Computed values

Calculations on the reaction cyclo[CCCHCHCH]* → CCHCHCHC* on Al-terminated γ-TiAl(110) with rev-vdW-DF2 yield a dTS(C–C) of the breaking bond of 2.02 angstrom, a magnitude of the TS imaginary frequency with the slab atoms held fixed of 396 cm^-1, a q_Bader(ads) at the TS of -2.65 e and a zero-point energy correction to the forward activation energy of -0.05 eV.
With rev-vdW-DF2, we obtain for CCHCHC(C)O(ads) → CCHCHCO(ads) + C(ads) on Ir(211) (remark: the barrier may be far too high, as the path may not begin at the reactant's lowest pose) a dTS(C–C) of the breaking bond of 1.90 angstrom, a magnitude of the TS imaginary frequency with the slab atoms held fixed of 340 cm^-1, a q_Bader(ads) at the TS of -0.79 e and a zero-point energy correction to the forward activation energy of -0.04 eV.
Calculations on scission of surface-bound CCCC into surface-bound CCC and a carbon adatom on the Al termination of Al₃Ti(110) with rev-vdW-DF2 (remark: the surface itself rearranges) yield a dTS(C–C) of the breaking bond of 2.05 angstrom, a magnitude of the TS imaginary frequency with the slab atoms held fixed of 269 cm^-1, a q_Bader(ads) at the TS of -4.68 e and a zero-point energy correction to the forward activation energy of -0.04 eV.
Calculations on the reaction cyclo[C(CHC)CHCHCHCH]* → CHCHCHC(CH)CHC* on Rh(111) precovered with 4.0 CO per nm² (1.01 nm² cell) with rev-vdW-DF2 yield a dTS(C–C) of the breaking bond of 2.00 angstrom, a magnitude of the TS imaginary frequency with the slab atoms held fixed of 467 cm^-1, a q_Bader(ads) at the TS of -0.42 e and a zero-point energy correction to the forward activation energy of -0.08 eV.
With rev-vdW-DF2, we obtain for the reaction C2H2* → 2 CH* on Mo/Si-terminated tetragonal MoSi2(110) a dTS(C–C) of the breaking bond of 2.02 angstrom, a magnitude of the TS imaginary frequency with the slab atoms held fixed of 454 cm^-1, a q_Bader(ads) at the TS of -2.26 e and a zero-point energy correction to the forward activation energy of -0.10 eV.
With rev-vdW-DF2, we obtain for CCCHCCHCC(ads) → CCHCCHCC(ads) + C(ads) on Ru(101̄5) (remark: the barrier may be too low, as DFT didn't follow the whole path) a dTS(C–C) of the breaking bond of 2.18 angstrom, a magnitude of the TS imaginary frequency with the slab atoms held fixed of 298 cm^-1, a q_Bader(ads) at the TS of -1.89 e and a zero-point energy correction to the forward activation energy of -0.03 eV.
With rev-vdW-DF2, we obtain for the reaction chain-C6* → CCCC* + C2* on Si-terminated MnP-type RhSi(011) (axes b < a < c) (chain-C6: a chain of bare carbon atoms) a dTS(C–C) of the breaking bond of 2.07 angstrom, a magnitude of the TS imaginary frequency with the slab atoms held fixed of 458 cm^-1, a q_Bader(ads) at the TS of -2.58 e and a zero-point energy correction to the forward activation energy of -0.10 eV.
With rev-vdW-DF2, we obtain for the reaction CH2C* → CH2* + C* on Si-terminated TiSi(210) (axes b < c < a) a dTS(C–C) of the breaking bond of 2.16 angstrom, a magnitude of the TS imaginary frequency with the slab atoms held fixed of 349 cm^-1, a q_Bader(ads) at the TS of -2.22 e and a zero-point energy correction to the forward activation energy of -0.08 eV.
Calculations on scission of surface-bound CCC into surface-bound C2 and a carbon adatom on the Si termination of NiSi₂(111) with rev-vdW-DF2 (remark: the surface itself rearranges) yield a dTS(C–C) of the breaking bond of 2.46 angstrom, a magnitude of the TS imaginary frequency with the slab atoms held fixed of 200 cm^-1, a q_Bader(ads) at the TS of -3.73 e and a zero-point energy correction to the forward activation energy of -0.06 eV.
Calculations on the reaction acac* → CH3C(CH)O* + CH3CO* on Cu(111) (acac: acetylacetonate) with rev-vdW-DF2 yield a dTS(C–C) of the breaking bond of 2.19 angstrom, a magnitude of the TS imaginary frequency with the slab atoms held fixed of 210 cm^-1, a q_Bader(ads) at the TS of -0.92 e and a zero-point energy correction to the forward activation energy of -0.08 eV.
With rev-vdW-DF2, we obtain for CCCHCHCC(ads) → CCHCHCC(ads) + C(ads) on Mo(110) a dTS(C–C) of the breaking bond of 2.17 angstrom, a magnitude of the TS imaginary frequency with the slab atoms held fixed of 313 cm^-1, a q_Bader(ads) at the TS of -2.87 e and a zero-point energy correction to the forward activation energy of -0.06 eV.
With rev-vdW-DF2, we obtain for CH₃C(CH)CH* → CH₃CCH* + CH* on Si-terminated Mo₃Si(110) a dTS(C–C) of the breaking bond of 1.92 angstrom, a magnitude of the TS imaginary frequency with the slab atoms held fixed of 348 cm^-1, a q_Bader(ads) at the TS of -2.10 e and a zero-point energy correction to the forward activation energy of -0.09 eV.